Simulation summary

formula, theory, result
"P for Si in plane 5 (site 1, with 4 Si as neighbours) at a contact of amorphous Hf0.50Si0.50 on Si, sample 2", HSE06 with spin–orbit coupling, segregation energy from the bulk -0.44 eV; shift of the electron barrier -0.589 eV
"Te jump around site 31 in a-SiO2 model E (path As→Si⁴⁺→CH2, As and CH2 on O sites, Si-O-Si = 120°, 120°)", "HSE06 (VASP, on relaxed structures, arrangements: 3)", formation energy relative to the atom in crystalline Si -1.74 eV
a Σ11(332) grain boundary in W with B in hole 2 and O in hole 3 and Si for its roomy atom, "LDA (CP2K, on a learned potential's structure, f shell: True)", specific resistance 1.453 fΩ m²
N-decorated Σ11(113) boundary in Co (interstitial position 1), "r2SCAN (our DFT code, mesh ang: 32, transmission mesh ang: 130)", specific resistance 0.976 fΩ m²